Computed values

r2SCAN+DMFT at 600 K gives Ca2RuO4 [P21/c] a resistivity's change with a tenth of the assumed scattering rate of 20 % and a paramagnet's electronic thermal conductivity at 600 K by DMFT of 2.3 W/(m K).